First-principles data

- W2S3Te, Se substituting for S (site 2 of 3) in a sheet, 4.17% Se: HSE06 (remark: doubtful) electron affinity 4.13 eV
- Ba2PdAu3Ga4 in P-4m2, neutral Ba vacancy, 30-atom cell: HSE12 density of states within about 0.4 eV of the Fermi level 0.411 states/eV per atom
- ScGeSe in No. 129, (100) face, film thickness 11.0 Å: rev-vdW-DF2 work function 4.59 eV
- SrMnRhGe2 (strontium manganese rhodium germanide) in No. 119, (100) face, film thickness 6.2 Å: SevenNet-l3i5 (machine-learned potential) surface energy 0.94 J/m2
- Li8TaO6 (lithium tantalum oxide) in No. 148, sulfur replacing oxygen (SO), 4.17% S substitution: r²SCAN density of states within about 0.4 eV of the Fermi level 0.290 states/eV per atom
- Fe3CoP4 (iron cobalt phosphide) in No. 6, neutral iron antisite on the phosphorus site (FeP) (site 1 of 4), simulation box of 32 atoms: PBEsol density of states within about 0.4 eV of the Fermi level 0.601 states/eV per atom, spin polarisation near the Fermi level -12.66 %, net spin moment of the cell 6.366 μB, largest spin moment on one atom 2.765 μB
- 1T-NbSe2 in No. 164: r²SCAN+rVV10 lattice constant a 3.489 Å, lattice constant c 6.280 Å; vs experiment: a = 3.53, c = 6.29 Å (1T)
- Ta2Co3Ni3Al4 intermetallic in No. 139: TM (remark: doubtful: it includes the strain energy of another functional's geometry) energy of mixing from TaCo3Al2 and TaNi3Al2 in the P4/mmm structure 12.65 meV/atom
- ζ-Nb2O5: PBEsol calculated widest gap near the Fermi level 2.602 eV, calculated gap between filled and empty levels 2.602 eV; vs experiment: Nb2O5 (orthorhombic, Pbam): band gap 3.5 eV
- SnGe3Si2N8 in No. 166: r²SCAN lattice constant a 5.788 Å, lattice constant c 14.29 Å
- CsLaTe2 (cesium lanthanum telluride) in No. 160, sulfur replacing tellurium (STe) (site 1 of 2), 1 of 14 replaced: PET-OMat-S (machine-learned potential) substitution energy -0.64 eV
- CsRbAg2ZrTe4 in No. 3, phosphorus replacing tellurium (PTe) (site 1 of 2), 1 of 16 replaced: r²SCAN calculated widest gap near the Fermi level 1.312 eV, calculated gap between filled and empty levels 0.239 eV
- GeS2 in No. 43, (010) face, film thickness 15.0 Å: HSE06 surface energy 0.26 J/m2
- La3Ga3Al intermetallic in No. 2, neutral lanthanum monovacancy (VLa) (next to 2 Al, 6 Ga and 4 La), simulation box of 28 atoms: LDA density of states within about 0.4 eV of the Fermi level 0.700 states/eV per atom
- BaMnFeP2 in I-4m2, S substituting for P, 1 in 10: PBEsol+DMFT largest lasting moment of a d shell in the paramagnet 0.896 μB, largest instantaneous moment of a d shell 2.120 μB
- Sc3CoIn3Ge2 (scandium cobalt indium germanide) in No. 189: LDA calculated band gap 0.00 eV